non-crystalline InGaZnO4 formed by cooling at 3 kelvin per picosecond, Zn atom (bonded to 4 O at 1.96 to 2.13 Å), pristine structure from quench run 3
functional: DFT (r2SCAN)
remark: such values missed their lab check; a learned potential made the glass
zinc-67 quadrupolar coupling C_Q: 26.5 MHz
η (EFG): 0.76